DFT results

Ce-substituted Hf0.5Zr0.5O2 (monoclinic, P21/c) with a Ce cation fraction of 9.38%, zero stress, one Zr15Hf14Ce3O64 special quasirandom structure (SQS); r2SCAN meta-GGA (remark: not checked against measurements); calculated bandgap (counting any defect levels): 2.40 eV
scandium-doped Hf0.5Zr0.5O2, monoclinic P21/c polymorph, 12.5% cation-site substitution, 3.12% of O sites vacant as compensation, zero stress, one Hf14Zr14Sc4O62 special quasirandom structure (SQS); HSE06 hybrid DFT (remark: not checked against measurements); calculated bandgap (counting any defect levels): 5.05 eV
polar orthorhombic (Pca21) HfO2 with Zr on 75% of the cation sites, with the dopants filling adjacent cation planes in turn, normal to the polar phase's c axis, stress-free, Zr24Hf8O64 cell; HSE06 hybrid DFT; calculated bandgap (counting any defect levels): 5.61 eV
antipolar Pbca phase of Hf0.5Zr0.5O2 with 6.25% Ge substitution on the cation sublattice, lattice-matched to the polar phase's (111) plane under 0% biaxial strain, own minimum-energy orientation, cation disorder from a single Hf15Zr15Ge2O64 SQS; r2SCAN+rVV10 (remark: not checked against measurements); calculated bandgap (counting any defect levels): 3.92 eV